Calculated properties

CoRh4Al5 intermetallic in #123 by DFT (r2SCAN) → colour parameter L* 73, a* value 2, b* value 4, chroma (C*_ab) 5
Ca2Ir3GaGe4 (calcium iridium gallium germanide) in #115 by DFT (r2SCAN) → hyperbolic bandwidth 0.00 eV, mean imaginary dielectric constant ε₂ due to interband transitions at wavelengths of 800 to 2500 nm 39
B3CsGeO7 in #33 by DFT (r2SCAN) → effective mass of electrons 0.59 m₀
ZrPdCuAl intermetallic in #216 by DFT (r2SCAN) → Al 3p PDOS per atom integrated over occupied states 2.6, normalized first moment of the occupied Al 3p projected density of states about E_F -2.97 eV
Fr2NaMgF6 (francium sodium magnesium fluoride) in #225 by DFT (r2SCAN) → volume magnetization μ_0M 0.070 T, electron spin polarisation at ε_F -100 %
ZnTe (zinc telluride) in #181 by r2SCAN+rVV10 → V_zz at the Zn nucleus 3.69 ×10²¹ V/m², asymmetry parameter of the electric field gradient at Zn 0.46, magnitude of the Zn quadrupole coupling constant 10.9 MHz, highest nuclear quadrupole resonance frequency of zinc 3.14 MHz, V_zz at the Te nucleus -10.4 ×10²¹ V/m², asymmetry parameter of the electric field gradient at Te 0.73
K2MgO4Si in #29 by DFT (r2SCAN) → enthalpy of formation -2.67 eV atom⁻¹
Ba2Zn2I in R-3m by r2SCAN+rVV10 → unscreened free-carrier plasma energy ħω_p 2.83 eV, lowest principal unscreened plasma frequency 1.52 eV, position of the lowest plasmon resonance 10.47 eV, Q_LSP (−ε′/ε″) at 633 nm 0.24, solar absorptance of an opaque sample 54 %, light transmittance τ_v of a 10 nm layer 59 %